We ran DFT (r2SCAN) on P on Si's site next to interstitial H in alpha-quartz SiO2 (space group P3221) (charge 0, C1 symmetry, local vibrational mode: the highest of 6, mainly a stretch of P-H) and found that its Δω_harm (H→D at the defect) is -689.0 cm⁻¹ and its harmonic H/D frequency ratio with the defect's H replaced by D is 1.393.

We ran DFT (r2SCAN) on Ga-site Sb in ZnInGaO4 (space group No. 160) (ordered structure, neutral charge state) (remark: rough, as an atom is too loosely held to be harmonic) and found that its smallest eigenvalue of the on-site force-constant matrix of Sb is 16.4 eV/Å², its on-site force constant of Sb along the intermediate principal axis is 17.4 eV/Å² and its on-site IFC of Sb (stiffest axis) is 19.8 eV/Å².